DFT results

rhombohedral Nb3Fe8Pt [R3m] / r²SCAN + spin-orbit coupling / magnetocrystalline anisotropy constant -2.05 MJ/m³ / magnetic anisotropy energy (MAE) -0.26 meV per magnetic atom
rhombohedral Co3Se8 [R-3] / r²SCAN + spin-orbit coupling / magnetocrystalline anisotropy constant -0.097 MJ/m³ / magnetic anisotropy energy (MAE) -0.040 meV per magnetic atom
orthorhombic Mn5Pd4Pt [Pmmm] / r²SCAN + spin-orbit coupling / magnetocrystalline anisotropy constant 0.21 MJ/m³ / magnetic anisotropy energy (MAE) 0.039 meV per magnetic atom
monoclinic ZrTi2Te4 [C2/m] / r²SCAN + spin-orbit coupling / magnetocrystalline anisotropy constant 0.016 MJ/m³ / magnetic anisotropy energy (MAE) 0.0091 meV per magnetic atom
Ni4Rh5 [I4/mmm] / r²SCAN + spin-orbit coupling / magnetocrystalline anisotropy constant -1.17 MJ/m³ / magnetic anisotropy energy (MAE) -0.092 meV per magnetic atom
orthorhombic LiMnF5 [Pmmn] / r²SCAN + spin-orbit coupling / magnetocrystalline anisotropy constant 0.0089 MJ/m³ / magnetic anisotropy energy (MAE) 0.0048 meV per magnetic atom
tetragonal TiNbPd6 [P4/mmm] / r²SCAN + spin-orbit coupling / magnetocrystalline anisotropy constant 0.31 MJ/m³ / magnetic anisotropy energy (MAE) 0.12 meV per magnetic atom
orthorhombic Fe2Pd2Pt [Immm] / r²SCAN + spin-orbit coupling / magnetocrystalline anisotropy constant 1.23 MJ/m³ / magnetic anisotropy energy (MAE) 0.27 meV per magnetic atom / magnetocrystalline anisotropy field μ₀H_A 2.5 T / magnetic hardness parameter κ 1.00 / theoretical limit of the magnetic energy product (BH)_max 306 kJ/m³
CrNi3Rh12 [P4/mmm] / r²SCAN + spin-orbit coupling / magnetocrystalline anisotropy constant -0.20 MJ/m³ / magnetic anisotropy energy (MAE) -0.068 meV per magnetic atom
rhombohedral ScNi3 [R-3m] / r²SCAN + spin-orbit coupling / magnetocrystalline anisotropy constant -0.38 MJ/m³ / magnetic anisotropy energy (MAE) -0.041 meV per magnetic atom
tetragonal Ba3Fe2O5Te [P4/mmm] / r²SCAN + spin-orbit coupling / magnetocrystalline anisotropy constant -0.36 MJ/m³ / magnetic anisotropy energy (MAE) -0.22 meV per magnetic atom
monoclinic MnFeNi4 [C2/m] / r²SCAN + spin-orbit coupling / magnetocrystalline anisotropy constant 0.77 MJ/m³ / magnetic anisotropy energy (MAE) 0.054 meV per magnetic atom / magnetocrystalline anisotropy field μ₀H_A 1.2 T / magnetic hardness parameter κ 0.63 / theoretical limit of the magnetic energy product (BH)_max 488 kJ/m³